Calculated properties

r²SCAN+U gives NiCa2TeO6 (P2_1/c, monoclinic) a magnetization M of 0.00 μB per atom. HSE gives Th6PdC4 (Cmcm) a calculated bandgap energy of 0.00 eV. HSE gives Nb2AsS10 (P21212) a hole density-of-states effective mass (HSE06) of 5.82 m₀, a p-type Fermi surface complexity factor calculated with the HSE06 hybrid functional of 2.8, a HSE06 hole effective mass along the lightest direction of 1.52 m₀, a smallest HSE06 direct gap between the top two valence bands near the band edge of 0.00 eV, an assured hole complexity factor calculated with the HSE06 hybrid functional of 2.7 and an assured m*_DOS,h (HSE06) of 4.61 m₀. r²SCAN gives a (0 1 0)-oriented surface of cobaltite (cobalt arsenide sulfide) (non-spin-polarized) a γ_surf of 0.96 J/m². AMSET (on r²SCAN's bands) predicts that HfIn2S3 (P2_1/m, monoclinic) (wavelength: 487, thickness: 500, diameter: 5, bias: 0, gap: HSE06, bands: semilocal, shift: 0.41) (remark: with an input set by hand) has an electron drift mobility in the photodiode of 65.2 cm² V⁻¹ s⁻¹ and a photodiode hole mobility μ_h of 57.9 cm² V⁻¹ s⁻¹. r²SCAN+rVV10 gives Cs2Mg3Te4 (Ibam) a r2SCAN Boltzmann-transport lattice thermal conductivity κ_l along the best-conducting direction at 300 K of 0.91 W m⁻¹ K⁻¹. r²SCAN gives the (30-1) surface of Zn2Si2AsP3 (C2) a γ_surf of 0.95 J/m². r²SCAN gives VY3O6 (Cmc2_1, orthorhombic) (remark: the magnetic order is undecided) a magnetization M of 0.20 μB per atom.